Simulation summary

When a sheet of In2O2ClBr (Pmm2) (2 layers) is calculated with HSE06@PBE, the calculated E_gap is 3.1 eV.